Simulation summary

tetragonal GaMn2Ta (P4/mmm, No. 123) / r2SCAN / electronic density of states at the Fermi level N(E_F) 0.58 per eV per atom
NbRhPt2 (P4/mmm) / r2SCAN / electronic density of states at the Fermi level N(E_F) 0.33 per eV per atom
orthorhombic OZr4 (Cmce, No. 64) / r2SCAN / electronic density of states at the Fermi level N(E_F) 0.60 per eV per atom
orthorhombic La5Mg6Sr (Immm, No. 71) / r2SCAN / electronic density of states at the Fermi level N(E_F) 0.94 per eV per atom